With LDA, we obtain for wurtzite ZnO [P63mc] a computed energy band gap of 0.8 eV. In the lab, it shows a band gap of 3.3 eV (298 K).